{"formula": "oxygen vacancy in amorphous gallium–zinc oxide (Ga:Zn atomic ratio 5:1)", "case": "174-atom sample no. 5, Fermi level at the conduction band minimum, against ½O2", "xc": "DFT-r2SCAN", "remark": "a learned potential made the glass; not checked against measurements; corrected for the glass's own relaxation", "combined formation (lowest) and long-range migration energy, E_f + E_b, in the +2 charge state [eV]": 4.59}
{"formula": "H_i defect in amorphous In-Ga-Zn oxide, cation ratio In:Ga:Zn = 10:1:1", "case": "177-atom sample no. 4, Fermi level at the conduction band minimum, against ½H2", "xc": "DD-PBE0", "remark": "a learned potential made the glass; the activation energy is too high, to judge by measurements", "combined formation (lowest) and long-range migration energy, E_f + E_b, in the +1 charge state [eV]": 0.14}
{"formula": "H_i defect in amorphous In-Ga-Zn oxide, cation ratio In:Ga:Zn = 2:3:1", "case": "174-atom sample no. 8, Fermi level at the conduction band minimum, against ½H2", "xc": "HISS", "remark": "a learned potential made the glass; the activation energy is too high, to judge by measurements", "combined formation (lowest) and long-range migration energy, E_f + E_b, in the +1 charge state [eV]": 0.76}
{"formula": "H_i defect in amorphous In-Ga-Sn oxide, cation ratio In:Ga:Sn = 4:1:1", "case": "mean over samples, Fermi level at the conduction band minimum, against ½H2", "xc": "DFT-HSE06", "remark": "a learned potential made the glass; the activation energy is too high, to judge by measurements on In-Ga-Zn oxides", "combined formation (lowest) and long-range migration energy, E_f + E_b, in the +1 charge state [eV]": -0.15}
{"formula": "H_i defect in amorphous In-Ga-Zn oxide, cation ratio In:Ga:Zn = 3:1:1", "case": "168-atom sample no. 8, Fermi level at the conduction band minimum, against ½H2", "xc": "HISS", "remark": "a learned potential made the glass; the activation energy is too high, to judge by measurements", "combined formation (lowest) and long-range migration energy, E_f + E_b, in the +1 charge state [eV]": 0.19}
{"formula": "H interstitial in amorphous In-Hf-O (In:Hf = 5:1)", "case": "155-atom sample no. 4, Fermi level at the conduction band minimum, against ½H2", "xc": "DFT-r2SCAN", "remark": "a learned potential made the glass; the activation energy is too high, to judge by measurements on In-Ga-Zn oxides", "combined formation (lowest) and long-range migration energy, E_f + E_b, in the +1 charge state [eV]": 0.06}
{"formula": "H_i defect in amorphous In-Ga-Zn oxide, cation ratio In:Ga:Zn = 2:1:1", "case": "171-atom sample no. 3, Fermi level at the conduction band minimum, against ½H2", "xc": "DFT-r2SCAN", "remark": "a learned potential made the glass; the activation energy is too high, to judge by measurements", "combined formation (lowest) and long-range migration energy, E_f + E_b, in the +1 charge state [eV]": -0.06}
{"formula": "H_i defect in amorphous In-Sn-Zn oxide, cation ratio In:Sn:Zn = 1:1:1", "case": "150-atom sample no. 6, Fermi level at the conduction band minimum, against ½H2", "xc": "HISS", "remark": "a learned potential made the glass; the activation energy is too high, to judge by measurements on In-Ga-Zn oxides", "combined formation (lowest) and long-range migration energy, E_f + E_b, in the +1 charge state [eV]": 0.38}
{"formula": "interstitial H in amorphous Sn-Zn oxide (Sn:Zn = 1:2)", "case": "154-atom sample no. 5, Fermi level at the conduction band minimum, against ½H2", "xc": "DFT-r2SCAN", "remark": "a learned potential made the glass; the activation energy is too high, to judge by measurements on In-Ga-Zn oxides", "combined formation (lowest) and long-range migration energy, E_f + E_b, in the +1 charge state [eV]": -0.07}
{"formula": "H_i defect in amorphous In-W-Zn oxide, cation ratio In:W:Zn = 3:1:2", "case": "155-atom sample no. 4, Fermi level at the conduction band minimum, against ½H2", "xc": "HISS", "remark": "a learned potential made the glass; the activation energy is too high, to judge by measurements on In-Ga-Zn oxides", "combined formation (lowest) and long-range migration energy, E_f + E_b, in the +1 charge state [eV]": 0.95}